First-principles data

InAlO3 (R32), Cd substituting for Al, 25% Cd | DFT (PBEsol) | calculated widest gap in the density of states around EF 1.701 eV | calculated gap between the highest occupied and lowest unoccupied levels 0.000 eV